Calculated properties

substitutional S on the site of a threefold N with two Si and one Ga neighbours, near the Si<sub>3</sub>N<sub>4</sub>/polar GaN interface, 1.3 Å into the amorphous Si3N4 from interface 1, the Ga face, (0001), of GaN against Si3N4
functional: HISS
remark: one site in one model; not checked against measurements
passivation reaction energy (negative if exothermic) exchanging atoms with orthorhombic S8 and N2 molecules (Fermi level at mid-gap of GaN): -0.77 eV

an N dangling bond (backed by two Si) with S in place of the N near the interface of Si2N2O on Si(001), 3.2 Å into the amorphous Si2N2O from interface 2
functional: HISS
remark: one site in one model; not checked against measurements
passivation reaction energy (negative if exothermic) exchanging atoms with orthorhombic S8 and N2 molecules (Fermi level at mid-gap of Si): -1.14 eV